amorphous Ga-Zn oxide (Ga:Zn = 2:1), O atom (neighbours Ga at 1.87 Å (which has 5 O), Ga at 1.92 Å (5 O), Zn at 1.93 Å (3 O); 1.81 Å from the defect) at an O vacancy holding one H (charge 0; as H on metal; the missing O was bonded to 2 Ga and 1 Zn; nearest metals Ga at 1.9 Å, Ga at 2.0 Å, Zn at 2.1 Å, Ga at 2.6 Å and Zn at 3.1 Å) by r2SCAN meta-GGA (remark: not checked against measurements; a learned potential made the glass; this form is never the stable one in HSE06) → one-third of the trace of the ¹⁷O hyperfine tensor -75.0 MHz, principal value of A(¹⁷O) with the smallest magnitude -58.0 MHz, intermediate-magnitude principal value of the ¹⁷O hyperfine tensor -58.0 MHz, ¹⁷O hyperfine tensor eigenvalue of greatest magnitude -111 MHz
clean Si(100)-p(2×2) with buckled dimers, C atom (in CH3Cl2Si; bonded to 3 H and Si) of reacted SiMeCl3 (split into CH3Cl2Si (on Si) and Cl (on Si)), 0.85 nm⁻² coverage by r2SCAN on r2SCAN+rVV10 geometries (remark: other products may be lower) → Bader charge on C in the ground state -0.73 e, Q_Bader of C (final state, incl. core-hole charge) -1.41 e, change in adsorbate Bader electron population from the ground state to the core-hole state (overestimates electron transfer) 0.43
Σ75 (7-51)[11-2] symmetric tilt grain boundary in fcc Ir by r2SCAN meta-GGA → minimum Ir-Ir internuclear distance 2.50 Å
layered hexagonal (held flat) GaN with Mg on 25% of the cation sites and Ti on 25% of the cation sites, stress-free, one quasi-random Ga24Mg12Ti12N48 cell by r2SCAN+rVV10 → CN_eff(Ga) 4.2, d_mean(Ga), bond length 1.995 Å, CN_eff(Mg) 4.7, d_mean(Mg), bond length 2.113 Å, CN_eff(Ti) 4.3, d_mean(Ti), bond length 1.975 Å
Ru(0001), with a quarter layer of O in hcp hollows (2×2), Br atom (bonded to 3 Ru of the surface; one of 2 alike) of reacted Br2 (split into 2 × Br (on Ru)), coverage 0.99 per nm² by r2SCAN ΔSCF on r2SCAN+rVV10 geometries (remark: other products may be lower) → Br 3d5/2 core-level binding energy relative to E_F (calibrated against one experimental peak) 68.89 eV
gaseous NiCp2 by PBE0-D3(BJ)//ωB97X-D3(BJ) (remark: the singlet is spin-contaminated, so the true gap may be twice this) → singlet–triplet splitting E(S) − E(T) 39.2 kJ/mol
aqueous reaction in which water, with the help of ethane-1,2-diamine, splits the Si–C bond of Si(OSiH3)3–CH3 (a cluster model of a low-dielectric-constant organosilicate), associative pathway, 3 additional explicit waters, etchant concentration 1 mol/L by LC-ωPBE-D3(BJ)/SMD//B3LYP-D4 (remark: this method missed its lab check; the change with temperature is unreliable) → base-10 logarithm of the per-bond Eyring rate in s⁻¹ at 80 °C and an etchant concentration of 1 mol L⁻¹ -12.5
electron-attachment-induced fragmentation of vapor-phase SbOF2 into SbF2⁻ and neutral O by r2SCAN-D4//ωB97X-D3(BJ) (remark: not checked against measurements) → thermochemical reaction threshold ΔE(0 K) 2.07 eV
SiHF2(ads) → SiHF(ads) + F(ads) on Si-terminated NiSi2(111) by optB88-vdW//rev-vdW-DF2 (remark: not checked against measurements) → surface reaction energy ΔE, each adsorbate in its own cell 0.13 eV
aqueous cleavage of the Si-O bond of SiF2-O in the ring SiF2O(SiH2O)4 (a cluster model of SiO2) by water, in neat water with 3 additional explicit waters, associative route by B3LYP-D4/C-PCM (remark: this method missed its lab check) → Gibbs free energy at 25 °C of the upper point relative to the lower point (points taken from the ωB97M-V barrier) 41.3 kJ/mol
W2N (I41/amd) by r2SCAN + SOC (remark: not checked against measurements; the lattice has imaginary phonons at 295 K in one or more functionals) → S_F, summed over both spins 33.3 Å⁻², v_F (Fermi-surface average) 5.05 ×10⁵ m/s, density of states at the Fermi level 0.530 states/(eV atom)
amorphous In-Ga-Zn oxide (In:Ga:Zn = 5:1:3), O atom (neighbours Ga at 1.80 Å (which has 3 O), Zn at 1.91 Å (4 O), Zn at 1.96 Å (4 O); 2.73 Å from the defect) at an O vacancy holding one H (charge -1; as H on metal; the missing O was bonded to 2 In, 1 Ga and 1 Zn; nearest metals Ga at 2.0 Å, In at 2.2 Å, In at 2.2 Å, Zn at 2.3 Å and In at 3.4 Å) by r2SCAN meta-GGA (remark: not checked against measurements; a learned potential made the glass; it may ionize in a larger cell; metals trap two of the electrons, and in HSE06 such forms are almost never as stable as charge +1; without the cell's charged background, about 0.2 eV higher per unit of positive charge; with the core hole its sign may differ) → initial-state O 1s core-level shift (CLS) from the mean O binding energy in the defect-free film -0.39 eV, defect-induced initial-state shift in the O 1s binding energy of the same atom -0.83 eV
amorphous InGaZnO4 of low density (4.75 g/cm³), Zn atom (bonded to 4 O; 2.71 Å from the defect) at interstitial H (charge -1; as a hydroxyl; nearest metals In at 2.6 Å, Zn at 2.7 Å, In at 2.7 Å, Ga at 3.0 Å and Ga at 3.1 Å) by r2SCAN meta-GGA (remark: such values missed their lab check; a learned potential made the glass; metals trap two of the electrons, and in HSE06 such forms are almost never as stable as charge +1) → C_Q(⁶⁷Zn) 43.4 MHz, EFG tensor asymmetry 0.44
gas-phase dissociative ionization e⁻ + CF2=CFCH=CH2 → CH2CHCCF2⁺ + F + 2 e⁻, parent molecule: 1,1,2-trifluoro-1,3-butadiene by CCSD(T)//ωB97X-D3(BJ) → thermochemical reaction threshold ΔE(0 K) 13.47 eV
Ge (germanium) (Fd-3m), vacant Ge site at the Shockley partial with a 30° angle between line and Burgers vector, Burgers vector 1/6⟨112⟩, line along ⟨110⟩, glide plane (111), core structure: glide set, with its core atoms paired along the line, one defect per 16.1 Å of line by dielectric-dependent r2SCAN hybrid on r2SCAN geometries (remark: the same calculation in r2SCAN missed its lab check in Si; an electronic state is unsure) → E_b to the dislocation (E_b > 0 attractive), E_F at midgap, q_core = -1, q_bulk = -2 1.33 eV
clean (110) facet of Mo, reaction OctSH → C8H17S* + H* (by S-H scission; OctSH = 1-octanethiol), 1.54 nm² supercell by optB88-vdW//r2SCAN+rVV10 (remark: not checked against measurements) → reaction energy to the adsorbed products, relative to the separated reactants -3.88 eV
clean (111) facet of Cu, reaction Hf(OiPr)4 → Hf(OiPr)3* + OiPr* (Hf(OiPr)4 = tetraisopropoxohafnium), 1.48 nm² supercell by r2SCAN+rVV10 (remark: not checked against measurements) → reaction energy to the adsorbed products, relative to the separated reactants -1.75 eV
a shorted capacitor of polar (Pca21) ZrO2 (111) between Mo(111) electrodes, 6 cation planes thick, bcc Mo strained to fit the film, abrupt single-domain model, polarization counted from cubic fluorite by LDA on r2SCAN+rVV10 geometries (remark: the same calculation in HSE06 missed its lab check; the electrode is strained by up to 6.8%) → electron barrier Φ_e at the interface with negative bound polarization charge 0.59 eV, electron injection barrier at the electrode to which the polarization points 0.86 eV, hole barrier height for polarization directed away from the interface 3.21 eV, φ_Bp at the interface where P points from the film into the electrode 2.94 eV
La-doped wurtzite GaN with La on 4.17% of cation sites, cell and ions relaxed to zero stress, one Ga46La2N48 SQS cell, single ferroelectric domain by DFT-LDA (remark: the same calculation in r2SCAN+rVV10 missed its lab check) → piezoelectric modulus d33 3.4 pm/V, piezoelectric modulus d31 -1.8 pm/V, piezoelectric modulus d15 -4.5 pm/V, piezoelectric strain coefficient d33,f of a laterally clamped film, along c 2.41 pm/V
layered hexagonal Al0.75Sc0.25N with Ge donors on 12.5% of the cation sublattice and compensating metal-site vacancies on 4.17% of it, flat layers imposed, zero stress, one Al28Sc12Ge6N48 special quasirandom structure (SQS) by DFT-LDA (remark: not checked against measurements) → energy referenced to the wurtzite polymorph 110.6 meV per formula unit
NaCl-type lanthanum monosulphide by GGA-PBEsol (remark: without dispersion, so weakly bound layers or chains may lie too far apart) → unit-cell parameter a 5.807 Å; vs lab value: a = 5.842 Å (NaCl type)
LaCu2Si2 (I4/mmm), crystal structure from r2SCAN by PBEsol + Boltzmann transport with a constant mean free path (remark: not checked against measurements) → transverse ordinary magnetoresistance Δρ/ρ_0 (three-axis mean, B × mean free path = 100 T·nm) 0.81 %, transverse ordinary magnetoresistance Δρ/ρ_0 (three-axis mean, B × mean free path = 1000 T·nm) 25 %, longitudinal orbital MR ratio [ρ(B) − ρ(0)]/ρ(0) at Bℓ = 100 T nm, three-axis mean 0.57 %, longitudinal orbital MR ratio [ρ(B) − ρ(0)]/ρ(0) at Bℓ = 1000 T nm, three-axis mean 20 %
gas-phase dissociative attachment (e + SbCl3(NH3) → Cl + SbCl2(NH3)⁻, anion made up of weakly associated fragments) by B2GP-PLYP-D3(BJ)//ωB97X-D3(BJ) (remark: not checked against measurements; a ground state's spin is unsure) → thermochemical reaction threshold ΔE(0 K) 1.65 eV
CuCl2 surface with (001) orientation, reaction Cu* + 2 Cl* + 2 pyridine(g) → Cu vacancy + CuCl2(py)2(g) (py = pyridine) at a top Cu atom (originally bonded to 4 Cl), 1.67 nm² surface cell by rev-vdW-DF2//r2SCAN+rVV10 (remark: not checked against measurements; a lower magnetic state may exist; its electronic state is in doubt) → ΔE_overall per atom removed 0.81 eV
a-C:H with 36 at.% H (modeled as C96H54), reaction C=C + HF → C(F)-CH of one molecule with one C=C bond, at one 1.34 Å bond picked as typical, with the attacked C bonded to 3 C, and the double bond's other C to 1 H and 2 C at angles of 118° and 118° to the bond by r2SCAN+rVV10 (remark: this method missed its lab check on reaction energies; the glass is a bond-switching model) → reaction free energy ΔG (T = 25 °C, p = 1 bar for each gas) 0.56 eV, reaction free energy ΔG (T = 400 °C, p = 1 bar for each gas) 1.18 eV, reaction free energy ΔG (T = 900 °C, p = 1 bar for each gas) 2.00 eV
α-cristobalite SiO2(101) with 4.9 Si-H per nm², etch step (*O)3SiH + HF(g) + HF(g) → (*O)3SiF + HF(g) + H2(g) (HF replacing H, with a second HF as the proton's relay), 1.63 nm² surface cell by r2SCAN+rVV10 → change in zero-point energy from the adsorbed reactant to the transition state -0.11 eV, change in zero-point energy from the separated reactants to the transition state 0.04 eV, ZPE correction to the coadsorption energy of both molecules before reaction 0.16 eV, change in zero-point energy from isolated reactants to isolated products -0.14 eV
second transition state in the aqueous cleavage of the Ge-Ge bond of Ge(OH)2-Ge on an edge of a ten-atom cage cut from germanium and capped with H, as on a (100) face (a cluster model of germanium) by HF, 3 further explicit waters, etchant at 1 mol/L, associative path; at this point: Ge-Ge breaks by ωB97M-V/SMD//B3LYP-D4 → Wiberg bond index of the Ge–Ge bond to the leaving group 0.10, intrinsic atomic orbital (IAO) charge on the Ge center 1.34 e, charge of the departing Ge atom in the intrinsic atomic orbital basis -0.39 e
GaAs (gallium monoarsenide), vacancy–H complex (Va_Ga–H_i), charge -1, spin 1/2, about Cs symmetry, nucleus: Ga with 4 As at 2.43 to 2.48 Å, 2.43 Å from the atom with the most spin, mean of 2 alike by r2SCAN on HSE06 geometries (remark: probably depends on the cell's size) → spin-up minus spin-down electron count in the atom's Voronoi cell 0.006 electrons
the gas-phase dissociation MoS2⁺ → MoS + S⁺ by ωB97M-V//ωB97X-D3(BJ) (remark: not checked against measurements) → reaction energy for dissociation at 0 K 6.76 eV
InMe3 adsorbed on fluorinated wurtzite ZnO(10-10), with 11.9 F per nm², non-dissociative adsorption, θ = 0.75 nm⁻² by rev-vdW-DF2//r2SCAN+rVV10 (remark: not checked against measurements; partly dissociated, with a bond stretched by over 18%; the surface is metastable, as it has a lower form; at best metastable, as a reacted form is lower in r2SCAN+rVV10; a bond of the surface opens) → adsorption energy E_ads (negative = exothermic) -1.23 eV
a-In–Ga–Zn–O with cation ratio In:Ga:Zn = 1:3:2, O atom (bonded to 3 Ga; 2.84 Å from the defect) at an O vacancy holding one H (charge +1; as H on metal; the missing O was bonded to 1 In, 1 Ga and 2 Zn; nearest metals Ga at 1.7 Å, Zn at 2.1 Å, Zn at 2.3 Å, In at 2.8 Å and Ga at 3.5 Å) by LAK on r2SCAN geometries (remark: such values missed their lab check; a learned potential made the glass) → ¹⁷O QCC (C_Q) 5.75 MHz
homogeneous gas reaction in which InCl3 and SiH2Cl2 swap ligands to yield InHCl2 and SiHCl3 by ωB97X-D3(BJ) → singlet TS entropy relative to isolated reactants (T = 298 K, p = 1 bar) -164.2 J/(mol K), zero-point energy correction to the activation enthalpy from separated reactants (singlet pathway) 3.0 kJ/mol